Simulation summary

[r2SCAN meta-GGA] cubic GdRhTe in F-43m: largest atomic moment = 7.05 μB, magnetisation = 1.16 T, lead of parallel spins over the best other order = 3 meV per magnetic atom
[r2SCAN meta-GGA] hexagonal InSc3 in P63/mmc: density = 4.48 g/cm³, energy above competing phases = -24 meV/atom, cohesive energy = 4.00 eV/atom, states at Fermi level = 0.77 per eV per atom [lab value: density = 4.38 g/cm³ (hexagonal)]
[DFT-LDA] Sc3HfSi8 in Pmm2, (001) surface: surface energy = 1.76 J/m²
[r2SCAN meta-GGA] monoclinic GeNiP in P21/c: formation energy = -0.28 eV per atom